Computed values

At the r2SCAN+rVV10 level, MgBe2S3 in Cc shows a ρ_calc of 2.29 g/cm³, a signed distance to the hull of all other phases (positive above) of 74 meV per atom and a cohesive energy (E_coh) of 4.45 eV atom⁻¹.
According to r2SCAN+rVV10, the (201) surface of CuPd3O4 in Pnnm has a surface energy σ of 1.66 J m-2.
At the r2SCAN+U level, Cu3Sc2GaO6 in P6_3/mcm shows a bulk modulus B_0 of 153 GPa.
According to r²SCAN, Ru2ZnB2 in Cmmm has a net magnetic moment μ of 0.00 μB per atom.